Q: What does HSE06 + transition-state theory with a kT/h prefactor give for a normal Ge-Ge bond near the interface between nitrided GeO<sub>2</sub> and Ge(001) (1.1 Å into the Ge from interface 2, total charge 0, reaction: among the atoms of Ge-Ge + NH3, a step that breaks Ge-N, Ge-Ge and N-H and forms Ge-H, Ge-H, Ge-O and Ge-N) (remark: one path at one site in one model; a more direct path may be much lower; an end point may not be fully relaxed; more than one step, with one saddle converged; not checked against measurements)?
A: The log10(k<sub>rev</sub>/s⁻¹) with zero-point energy correction at 125 °C is 1.6 and the log10(k<sub>rev</sub>/s⁻¹) with zero-point energy correction at 400 °C is 6.5.